PbZn2GeO6 in R3 by DFT-r2SCAN → mean atomic volume 11.0 Å3/atom
YBiW2N6 in R3 by DFT-HSE06 → mean atomic volume 12.5 Å3/atom
CeTi14Sn4TcO40 in P1 by DFT-r2SCAN → mean atomic volume 11.1 Å3/atom
NiPtZn3Si in F-43m by DFT-r2SCAN → mean atomic volume 13.8 Å3/atom